Computed values

Task: estimate the DFT-PBEsol result for B1 InN (remark: doubtful).
Answer: DOS within ~0.4 eV of EF 0.029 states/eV per atom